Calculated properties

Formula	Symmetry	Case	Functional	Remark	Result	lab value
tetragonal ScCd2AsO6	P4/mmm	-	PW91	doubtful	density of states within about 0.2 eV of the Fermi level 0.014 states/eV per atom	-
Ca2Sn2Se3Te3	Cm	-	DFT (PBEsol)	-	mean distance from the Sn site to its 6 nearest neighbours 3.061 Å	-
monoclinic YGaAl4N6	Cm	(100) in-plane biaxial strain of +4.5%	DFT (PBEsol)	-	volume 11.9 Å³ per atom	-
orthorhombic GeZnO2	Pmma	-	rVV10	-	volume 15.7 Å³ per atom	-
FePtPdNi	Pmmm	-1% uniaxial strain along [010]	WC	-	density of states within about 0.2 eV of the Fermi level 0.859 states/eV per atom; mean Fermi velocity 3.201 10⁵ m/s; spin polarisation near the Fermi level -53.15 %; largest spin moment on one atom 3.138 μB	-
monoclinic La3YO6	Pm	(001) in-plane biaxial strain of -1%	DFT (PBEsol)	-	volume 15.2 Å³ per atom	-
rhombohedral SiGe	R-3m	-	HSE06 hybrid DFT	-	calculated band gap 0.99 eV	Si0.5Ge0.5 (alloy, amorphous): optical gap 1.43 eV (film, hydrogenated a-Si,Ge:H, about 50 at.% Ge, magnetron sputtered, Tauc plot)
trigonal SnSi7	P3m1	-	DFT (PBEsol)	-	volume 21.6 Å³ per atom	-